Calculated properties

With r2SCAN, we obtain for NaCl-type Al0.67Sc0.33N with Si on 12.5% of cation sites, compensated by 4.17% cation-site vacancies (zero stress, one Al24Sc16Si6N48 special quasirandom structure (SQS)) (remark: the same calculation in r2SCAN+rVV10 missed its lab check) a ΔE vs. wurtzite (B4) of 204.3 meV per formula unit.
With r2SCAN, we obtain for Mg-doped rocksalt ZnO with 25% of the cation sites substituted (zero stress, one Zn36Mg12O48 special quasirandom structure (SQS)) (remark: the same calculation in r2SCAN+rVV10 missed its lab check) a ΔE vs. wurtzite (B4) of 100.0 meV per formula unit.
Calculations on gallium-doped zinc blende Al0.75Sc0.25N, 25 at.% on the cation sublattice (zero stress, one Al24Sc12Ga12N48 special quasirandom structure (SQS)) with PBEsol (remark: not checked against measurements) yield a ΔE vs. wurtzite (B4) of 77.0 meV per formula unit.
With PBEsol, we obtain for rs-AlN with 4.17 cation% Mg and 2.08 cation% Ta (zero stress, one Al45Mg2TaN48 special quasirandom structure (SQS)) (remark: the same calculation in r2SCAN+rVV10 missed its lab check) a ΔE vs. wurtzite (B4) of 177.2 meV per formula unit.
Calculations on planar-constrained hexagonal h-Al0.75Sc0.25N with 16.7% of the cations replaced by Gd (zero stress, one Al28Sc12Gd8N48 special quasirandom structure (SQS)) with LDA (remark: not checked against measurements) yield a ΔE vs. wurtzite (B4) of 98.9 meV per formula unit.
Calculations on rs-GaN with 4.17 cation% Zn and 2.08 cation% Ta (zero stress, one Ga45Zn2TaN48 special quasirandom structure (SQS)) with LDA (remark: the same calculation in r2SCAN+rVV10 missed its lab check) yield a ΔE vs. wurtzite (B4) of 819.5 meV per formula unit.
Calculations on zinc blende AlN with Sc on 20.8% of the cation sites (stress-free, one quasi-random Al38Sc10N48 cell) with PBEsol (remark: not checked against measurements) yield a ΔE vs. wurtzite (B4) of 82.8 meV per formula unit.
With r2SCAN, we obtain for lanthanum-doped zinc blende Al0.75Sc0.25N, 16.7 at.% on the cation sublattice (zero stress, one Al28Sc12La8N48 special quasirandom structure (SQS)) (remark: not checked against measurements) a ΔE vs. wurtzite (B4) of 80.8 meV per formula unit.
Calculations on cubic (zinc blende) Al0.67Sc0.33N with 12.5 cation% substitutional Mg and compensating N vacancies (4.17% of N sites) (zero stress, one Al26Sc16Mg6N46 special quasirandom structure (SQS)) with r2SCAN (remark: not checked against measurements) yield a ΔE vs. wurtzite (B4) of 126.6 meV per formula unit.
Calculations on rs-AlN with 4.17 cation% Mg and 4.17 cation% Hf (zero stress, one Al44Mg2Hf2N48 special quasirandom structure (SQS)) with r2SCAN (remark: the same calculation in r2SCAN+rVV10 missed its lab check) yield a ΔE vs. wurtzite (B4) of 308.7 meV per formula unit.
Calculations on planar-constrained hexagonal h-Ga0.75Sc0.25N with 16.7% of the cations replaced by Al (zero stress, one Ga28Sc12Al8N48 special quasirandom structure (SQS)) with HSE06 on r2SCAN+rVV10 geometries (remark: not checked against measurements) yield a ΔE vs. wurtzite (B4) of 243.5 meV per formula unit.
Calculations on NaCl-type GaN with Si on 18.8% of cation sites, compensated by 6.25% cation-site vacancies (zero stress, one Ga36Si9N48 special quasirandom structure (SQS)) with LDA (remark: the same calculation in r2SCAN+rVV10 missed its lab check) yield a ΔE vs. wurtzite (B4) of 681.4 meV per formula unit.